An O atom (bonded to 3 In and 1 Ga; 2.68 Å from the defect) at an O vacancy (charge +2; the missing O was bonded to 2 In, 1 Ga and 1 Zn; nearest metals Ga at 2.2 Å, In at 2.3 Å, In at 2.6 Å, Zn at 3.7 Å and Zn at 3.7 Å) in low-density a-InGaZnO₄ model with ρ = 5.53 g·cm⁻³ was studied in HSE06 on r2SCAN geometries (remark: such values missed their lab check; a learned potential made the glass; includes a lasting rearrangement of the glass), where its quadrupole coupling C_Q of ¹⁷O equals -3.13 MHz. gaseous TaHCp2 was studied in ωB97M-V//ωB97X-D3(BJ), where its ground-state spin multiplicity equals 3. V_O in a-In-Ga-Zn-O (In:Ga:Zn = 5:1:3) (mean over 4 sites with 2 In + 1 Ga + 1 Zn around the O site, Fermi level at the conduction band minimum, against ½O2) was studied in HSE06 hybrid DFT (remark: a learned potential made the glass; not checked against measurements; some of its traps are shallow in r2SCAN, and may ionise in a larger cell), where its formation energy (charge 0) equals 3.61 eV. Within r2SCAN+rVV10, the reaction Si-O + NH3 → Si-NH2 + H-O of one molecule with one Si-O bond in amorphous Si₄₀O₇₀ (SiOₓ, x = 1.75) (at one 1.61 Å bond picked as typical, with the attacked Si bonded to 4 O, and the leaving O to 2 Si at an angle of 142° to the bond) (remark: the glass is a bond-switching model; rough, as the saddle's unstable mode wasn't resolved) is found to have a zero-point correction to the transition-state energy (relative to the free gas and the empty glass) of 0.03 eV. Within r2SCAN-D4//ωB97X-D3(BJ), the gas-phase dissociative ionization e⁻ + Zr(NEt2)4 → Zr(NEt2)3 + NEt2⁺ (rearranged) + 2 e⁻ (remark: not checked against measurements) is found to have a thermochemical threshold energy at 0 K of 8.72 eV. The point defect N_O in monoclinic zirconia (charge -1, at a 4-fold site of O, C1 symmetry) was studied in PBEsol at r2SCAN's lattice, where its mean distance from N to 4 Zr neighbours (for the defect's N) equals 2.152 Å. the reaction Mo((CH3)3CN)* → Mo* + (CH3)3CN* on Si-terminated tetragonal MoSi2(112) was studied in harmonic transition-state theory on RPBE//rev-vdW-DF2 (remark: a much lower path may exist), where its log10 of the forward rate constant in s⁻¹ (200 °C) equals -7.7, its log10 of the forward rate constant in s⁻¹ (300 °C) equals -4.2, its log10 of the forward rate constant in s⁻¹ (400 °C) equals -1.7 and its log10 of the backward rate constant in s⁻¹ (300 °C, per site at unit coverages) equals 2.1. The (Oᵢ–V_Si) defect complex in 4H-silicon carbide (P6₃mc) (4H polytype, charge -1, spin 1/2, on the hexagonal site of Si, about Cs symmetry, nucleus: Si with 4 C at 1.84 to 1.90 Å, 1.84 Å from the atom with the most spin) was studied in DD-PBE0 on HSE06 geometries, where its net spin on the atom (in its Voronoi cell) equals 0.006 electrons.